First-principles data

cubic CoNiBeAl (space group F-43m, cubic) by r2SCAN meta-GGA => magnetic moment 0.00 μB per atom
orthorhombic Sc2Hf2O7 (space group C2221, orthorhombic) by HSE06 hybrid DFT => electronic permittivity 4.15, lowest optical vibration at Γ -73 cm⁻¹, highest vibration at Γ, with the longitudinal shift 856 cm⁻¹
monoclinic Ca2Ta3N6 (space group C2/m, monoclinic) by r2SCAN meta-GGA => calculated band gap 0.00 eV
Sr3Sc4O9 (space group R3), compare: mixture by BEEF-vdW against the same mixture relaxed again => energy in BEEF-vdW above the mixture of its competing phases 20 meV per atom
tetragonal Hg8Ir8O27 (space group P-4m2, tetragonal) by r2SCAN meta-GGA => magnetic moment 0.00 μB per atom
triclinic Ti4Sn14IrSbO40 (space group P-1, triclinic) by r²SCANh => volume 11.6 Å³ per atom
orthorhombic GaTeCl (space group Pca21, orthorhombic), (010) slab by r²SCAN+rVV10 => surface energy 0.09 J/m²
SmMnO3 (space group Pnma) by r²SCAN+U (remark: 4f moments left out) => largest atomic moment 3.35 μB, magnetisation 0.79 T, lead of parallel spins over the best other order 5 meV per magnetic atom